When the (10-10) surface of ScNi3Ga2 (P63/mmc) (10.5 Å film) is calculated with DFT (PBEsol), the surface energy γ is 2.08 J m-2.

We ran HSE06 hybrid DFT on the (11-20) surface of V4C3 (R-3m) (7.2 Å film) and found that its computed bandgap is 0.00 eV.

We ran HSE12 on the HgAg$_2$GeS$_2$Te$_2$ (110) surface (Fmm2, orthorhombic) (d$_{slab}$ = 15.0 Å) and found that its computed bandgap is 1.46 eV.

We ran HISS on the Au$_2$EuGe$_2$ (100) surface (I4/mmm, tetragonal) (d$_{slab}$ = 6.6 Å) (remark: doubtful: it includes the strain energy of another functional's geometry) and found that its surface energy γ is 0.91 J m-2.

We ran r2SCAN meta-GGA on a neutral lanthanum vacancy (14-fold site) in Zn$_2$CoLa$_6$ (P$\bar{6}$2m, hexagonal) (27-site supercell) and found that its N(E) within ~0.4 eV of E$_F$ is 1.081 states/eV per atom.

When the wurtzite-derived Mg$_2$SbN$_3$ (110) surface (d$_{slab}$ = 10.2 Å) is calculated with r2SCAN meta-GGA, the ionization potential is 5.62 eV.

When Ge substituting for W in ZnWO4 (P2/c) (1 in 4) is calculated with r2SCAN+rVV10, the computed largest E$_g$ near the Fermi energy is 2.349 eV and the computed energy gap between occupied and unoccupied states is 0.691 eV.

When Cd3Zn2TeSe4 (Cm) is calculated with DFT (PBEsol), the G$_H$ is 18.82 GPa, the Young's modulus (Voigt–Reuss–Hill average) is 50.51 GPa, the highest phonon frequency at q = 0 for the cell used in the calculation is 211.1 1/cm, the excess enthalpy over a mechanical mixture of Cm Cd$_3$Zn$_2$Se$_5$ and Cm Cd$_3$Zn$_2$Te$_5$ is 10.34 meV atom⁻¹, the ν$_{VRH}$ is 0.342 and the longitudinal acoustic velocity (polycrystalline average) is 3.716 km/s.

We ran r2SCAN meta-GGA on Te substituting for Se in zinc-blende ZnSe (F-43m) (1 in 16) and found that its substitutional energy is 0.72 eV.

We ran DFT (PBEsol) on the Al$_{12}$Si (001) surface (Im$\bar{3}$, cubic) (d$_{slab}$ = 3.8 Å) and found that its surface energy γ is 1.06 J m-2.

When Ga$_2$TeS (P2/m, monoclinic) is calculated with HSE06+D3, the mean S–neighbor distance (3 nearest neighbors) is 2.367 Å.

When LaRh2Cu4 (I4/mmm) is calculated with MS1, the N(E) within ~0.4 eV of E$_F$ is 0.741 states/eV per atom.

When a neutral oxygen vacancy (next to 2 V and 1 W) in VTiW$_2$O$_8$ (P2/m, monoclinic) (24-site supercell) is calculated with HSE06 hybrid DFT (remark: not the ground state), the N(E) within ~0.4 eV of E$_F$ is 0.067 states/eV per atom, the spin polarization near E$_F$ is 53.52 %, the total spin moment m$_s$ of the cell is 6 Bohr magnetons and the maximum atom-resolved spin moment is 1.943 Bohr magnetons.

In experiments on CrCaO3 (Pnma), the ordered moment is 1.09 μB (orthorhombic perovskite, for Cr). We ran vdW-DF-C09 on orthorhombic perovskite CrCaO$_3$ (remark: not the ground state) and found that its N(E) within ~0.4 eV of E$_F$ is 0.529 states/eV per atom, its spin polarization near E$_F$ is 93.21 % and its maximum atom-resolved spin moment is 1.850 Bohr magnetons.

When BiMgCs (P4/nmm, tetragonal) is calculated with TM (remark: doubtful: it includes the strain energy of another functional's geometry), the formation energy is -0.50 eV per atom.

We ran r2SCAN meta-GGA on the SnPd$_6$La$_2$ (10$\bar{1}$1) surface (P$\bar{3}$m1, trigonal) (d$_{slab}$ = 11.6 Å) and found that its surface energy γ is 1.16 J m-2.